With DFT (r2SCAN), we obtain for ordered Hf0.5Ti0.5O2 [P2/c] a V/N of 13 Å3/atom.

With DFT-PBEsol, we obtain for MgBi2TiO6 [R-3] a V/N of 12 Å3/atom.

Calculations on the neutral Li interstitial (Li(i)) in TaSiC2 [R3m] (28-atom host supercell, chemical potentials taken from the elemental phases) with DFT (r2SCAN) (remark: doubtful) yield an E_f of 0.1 eV.

With DFT-PBE, we obtain for LiPd2AsO4 [P4/nmm] an average electron effective mass of 0.56 mₑ.

With WC, we obtain for Al-site Zn (ZnAl) in C15 CaAl2 [Fd-3m] (1 out of 16) a density of states within about 0.4 eV of the Fermi energy of 0.527 states/eV per atom.

With PBE+D3(BJ), we obtain for Sb2Te3 [R-3m] a ΔE_f of -0.1 eV per atom. In the lab, it shows a formation enthalpy of -0.117 eV/atom (rhombohedral, 298 K).

With DFT-PBEsol, we obtain for the ThOs2Si2(1 0 0) surface [I4/mmm] (film thickness 4.2 Å) a computed band gap of 0.0 eV.

With WC, we obtain for the FeCo2Pt3(0 1 0) surface [C2/m] (film thickness 3.8 Å) a density of states within about 0.2 eV of the Fermi energy of 1.234 states/eV per atom, a spin polarization ratio near the Fermi energy of -71.76 % and a maximum spin magnetic moment on a single atom of 3.291 μB.

Calculations on the FeCoB2(0 1 0) surface [Pmc2_1] (film thickness 11.8 Å) with PET-OMat-S (machine-learned potential) yield a γ_surf of 2.9 J/m^2.

With AM05, we obtain for a neutral Ba vacancy in Ba3N [P-31m] (24-atom cell, Ba-rich) (remark: doubtful: it includes the strain energy of another functional's geometry) an E_f of 1.7 eV.

With PET-OMat-S (machine-learned potential), we obtain for InGaAlN3 [P3m1] a lowest optical phonon frequency at Γ (imaginary shown as negative) of 96.44 1/cm.

With DFT (LDA), we obtain for Ca4OF6 [P42/nmc] a ΔE_f of -4.0 eV per atom.

With PBE+D2, we obtain for the 4H-Ag(0001) surface [P6_3/mmc] (film thickness 7.0 Å) (remark: doubtful) a density of states within about 0.2 eV of the Fermi energy of 0.305 states/eV per atom.

With DFT-PBEsol, we obtain for the (0001) surface of rhombohedral Sb [R-3m] (14.7 Å film) (remark: doubtful) a density of states within about 0.2 eV of the Fermi energy of 0.128 states/eV per atom.

With DFT-PBEsol, we obtain for TiNiS2 [Imm2] a lattice constant a of 3.300 Å, a cell parameter along the b axis of 11.24 Å, a unit-cell parameter c of 6.169 Å, a density of 4.954 g/cm^3, an average nearest-neighbor distance ⟨d_NN⟩ of 2.283 Å and a minimum interatomic distance of 2.192 Å.

Calculations on the NiCu3(11-20) surface [R-3m] (film thickness 7.4 Å) with DFT (LDA) yield an E_vac − E_F of 4.8 eV.